First-principles data

crystal; space group; functional; formation enthalpy [eV atom⁻¹]
OsRuRe₂; Imm2, #44; DFT-r2SCAN; -0.1
W₃Fe₃O₈; C2, #5; r²SCAN+U; -1.6
V₂CrO₄; I4₁md, #109; DFT-r2SCAN; -2.4
Al₂InKSe₄; I422, #97; r²SCAN+rVV10; -1.0
Pb2LaCl2F5; Imm2; r²SCANh; -3.0
Al₂Ga₂CaAs₄; P3̄m1, #164; DFT-PBE; -0.6
Co₂TaHf₂Si₃; Cmcm, #63; DFT-PBE; -0.8
lutetium sesquiselenide; Pnma, #62; r²SCAN+rVV10; -2.0
Li5Mn4Sb4; P4mm; DFT-r2SCAN; -0.5
MnCs₃O₄; P2₁/m, #11; r²SCAN+U; -1.8
Mn₆Ba₅C₂P₆; Cm, #8; DFT-r2SCAN; -0.8
EuGe2-type strontium digermanide; -; DFT-PBE; -0.5